DFT results

compound & case & functional & shortest nonbonded distance from adsorbate P to surface H [Å] & largest change in P-H bond length on adsorption [Å] \\
\hline
PH₃ on α-cristobalite SiO₂ (101) with 4.9 OCH₃ per square nanometre & not dissociated, surface concentration 0.61E14 cm-2 & r²SCAN+rVV10 & 2.88 & 0.003 \\